Calculated properties

Q: What does MACE-MPA-0 (machine-learned potential) give for AlVW (space group P3m1)?
A: The bulk elastic modulus is 218 GPa.

Task: estimate the r2SCAN+SOC result for VRh (space group Pmma).
Answer: DOS within ~0.4 eV of EF 1.077 states/eV per atom

Task: estimate the optB86b-vdW result for Au3Ga (space group Immm).
Answer: heat of formation -0.09 eV per atom

Q: What does r2SCAN+D3(BJ) give for C12H12N2Te2 (space group P-1) (at a pressure of 4 GPa)?
A: The theoretical bandgap energy is 1.26 eV.

Task: estimate the DFT (PBEsol) result for Zr3Ir2Cu (space group P4/mmm).
Answer: atomic volume 17.2 A^3/atom

Q: What does DFT (PBEsol) give for In2Zr3 (space group R-3m) (at a pressure of 2 GPa)?
A: The DOS within ~0.2 eV of EF is 1.007 states/eV per atom.

Q: What does DFT (LDA) give for Co2FeSn (space group P4/mmm) (+1.6% (001) biaxial strain)?
A: The DOS within ~0.2 eV of EF is 1.064 states/eV per atom, the mean Fermi velocity ⟨vF⟩ is 2.146 10⁵ m/s, the degree of spin polarisation around EF is -62.61 % and the largest local magnetic moment (spin contribution) is 2.712 μ_B.

In the lab, CO2 (solid, Pa-3) at ambient pressure shows a density of 1.594 g/cm³ (173 K).
Task: estimate the HSE06+D3 result for CO2 (space group P4_2/mnm) (at a pressure of 6 GPa).
Answer: unit cell dimension a 3.887 Å, unit-cell parameter c 4.414 Å, ρ_calc 2.192 g cm⁻³, nearest-neighbor distance averaged over all atoms 1.159 Å, smallest first-neighbour distance of oxygen 1.159 Å and maximum distance from O to its first-shell neighbors 1.159 Å